Computed values

At the DD-PBE0 on HSE06 geometries level, Cl on O's site next to Mg on Ga's site in beta-Ga2O3 (space group C2/m) (charge +1, spin 1/2, on the O site with 3 Ga at a mean 1.91 Å and the Ga site with 6 O at a mean 2.00 Å, about C1 symmetry) shows a net spin on all the Cl atoms of 0.00 electrons, a net spin on all the Ga atoms of -0.01 electrons, a net spin on all the Mg atoms of 0.00 electrons and a net spin on all the O atoms of 1.02 electrons.